First-principles data

compound	system	functional	remark	strain along the c axis if the cell were allowed to relax [%]	lattice strain ε⊥c for an unconstrained cell [%]	relative change in lattice parameter per unit dopant concentration [Å^3]	theoretical ΔEg from dopant-induced strain only [eV]
4H-SiC (P63mc) doped with 3.8×10²⁰ cm⁻³ Ga (0.781% of the Si sublattice)	periodic array of neutral dopants, site beside 4 C (hexagonal), at the undoped r2SCAN lattice, site symmetry 3m	r2SCAN	not checked against measurements; another form is close in energy, and other methods may prefer it	0.083	0.039	1.42	-0.002
4H-SiC (P63mc) with Sn on 6.25% of the Si sites (3.0×10²¹ cm⁻³)	periodic array of neutral dopants, site beside 4 C (hexagonal), at the undoped r2SCAN lattice, site symmetry 3m	r2SCAN	not checked against measurements; another form is close in energy, and other methods may prefer it	1.059	1.030	3.44	0.001
Si3Ge (P-4m2) doped with gallium to 7.5×10²⁰ cm⁻³ (2.08% of the silicon sites)	ordered alloy, periodic array of neutral dopants, site beside 2 Si and 2 Ge, at the undoped r2SCAN lattice, site symmetry mm2	r2SCAN	not checked against measurements; another form is close in energy, and other methods may prefer it	0.119	0.043	0.91	0.001
P63mc ZnO containing 1.2×10²¹ cm⁻³ of H_O substitutional defects (2.78% of O sites)	periodic array of neutral dopants, at the undoped r2SCAN lattice, site symmetry 3m	r2SCAN	not checked against measurements; another form is close in energy, and other methods may prefer it	0.147	0.054	0.72	-0.005
1.0×10²¹ cm⁻³ Sn-doped SiC (polytype 4H, P63mc, Si-site dopant fraction 2.08%)	periodic array of neutral dopants, site beside 4 C (hexagonal), at the undoped r2SCAN lattice, site symmetry 3m	r2SCAN	not checked against measurements; another form is close in energy, and other methods may prefer it	0.325	0.329	3.25	0.001
heavily doped InGaZnO4 (R3m) in which 3.1×10²¹ boron atoms per cm³ replace 25% of the indium atoms	crystal with Ga and Zn in separate layers, periodic array of neutral dopants, at the undoped r2SCAN lattice, site symmetry m	r2SCAN	not checked against measurements; the host is distorted throughout the cell	0.491	-0.366	-0.26	-0.005
4H-SiC (P63mc) with Ge on 6.25% of the C sites (3.0×10²¹ cm⁻³)	periodic array of neutral dopants, site beside 4 Si (hexagonal), at the undoped r2SCAN lattice, site symmetry 3m	r2SCAN	not checked against measurements; another form is close in energy, and other methods may prefer it	1.897	1.737	5.92	-0.005
1.3×10²¹ cm⁻³ As-doped SiC (polytype 4H, P63mc, Si-site dopant fraction 2.78%)	periodic array of neutral dopants, site beside 4 C (quasi-cubic), at the undoped r2SCAN lattice, site symmetry 3m	r2SCAN	not checked against measurements; another form is close in energy, and other methods may prefer it	0.125	0.134	0.97	0.001